{"formula": "Mo1 S3 Se3 W2", "sg": "Cm", "case": "2D form, 1 layer thick", "xc": "PBE+D3(BJ)", "computed band gap [eV]": 1.70}
{"formula": "aluminium nitride(10-10)", "case": "thickness t = 16.3 Å", "observed": "bulk AlN (P63mc): band gap = 6.0 eV (direct)", "xc": "GGA-PBE", "computed band gap [eV]": 2.72}
{"formula": "manganese distannide(101)", "sg": "I4/mcm", "case": "thickness t = 6.2 Å", "xc": "GGA-PBEsol", "computed band gap [eV]": 0.00}
{"formula": "4H-carborundum(10-10)", "case": "H-capped slab of thickness 5.3 Å", "observed": "bulk SiC (4H, P63mc): band gap = 3.3 eV", "xc": "HSE06@PBE", "computed band gap [eV]": 4.21}
{"formula": "In1 P3 Sb2(11-20)", "sg": "P-6m2", "case": "thickness t = 9.2 Å", "xc": "GGA-PBEsol", "computed band gap [eV]": 0.00}
{"formula": "Li2 Pt1(11-20)", "sg": "P6/mmm", "case": "thickness t = 10.4 Å", "xc": "GGA-PBEsol", "computed band gap [eV]": 0.00}
{"formula": "vanadium oxyphosphate", "sg": "C2/m", "xc": "HSE", "computed band gap [eV]": 3.28}
{"formula": "silver(I) perrhenate", "sg": "I4_1/a", "xc": "PW91", "computed band gap [eV]": 2.48}
{"formula": "Al3 B1 In5 N12 Sc3", "sg": "P31m", "xc": "GGA-PBEsol", "computed band gap [eV]": 1.00}
{"formula": "HfPt2SSe5", "sg": "Cm", "case": "sheet, 1 layer", "xc": "HSE06@PBE", "computed band gap [eV]": 1.31}
{"formula": "rock-salt LiCl", "sg": "Fm-3m", "case": "(110) surface, 7.2 Å film", "observed": "bulk LiCl (rock salt, Fm-3m): band gap = 9.4 eV (mostly low-temperature values)", "xc": "HSE06+D3(BJ)", "computed band gap [eV]": 6.39}
{"formula": "zirconium(IV) selenide", "case": "2D form", "xc": "GFN1-xTB (tight binding)", "computed band gap [eV]": 0.68}
{"formula": "Pt1 Se8 Sn3", "sg": "C2/m", "xc": "HSE06@PBE", "computed band gap [eV]": 0.84}
{"formula": "Ge1 O4 Si1", "sg": "C222_1", "xc": "GGA-PBEsol", "computed band gap [eV]": 4.34}
{"formula": "As2 In3 N1(100)", "sg": "I-4m2", "case": "thickness t = 8.1 Å", "xc": "GGA-PBEsol", "computed band gap [eV]": 0.00}
{"formula": "NaLi5Sb2", "sg": "P3m1", "xc": "B3LYP", "computed band gap [eV]": 1.86}